With r²SCAN, we obtain for monoclinic MoO2 an incompressibility of 279 GPa.

With r2SCAN+U, we obtain for IrO12Sc2Ti3 [#3] an incompressibility of 193 GPa.

With r²SCAN, we obtain for BMn2 [#63] an incompressibility of 129 GPa.

With r²SCAN, we obtain for Fe3Ge2 [#166] an incompressibility of 123 GPa.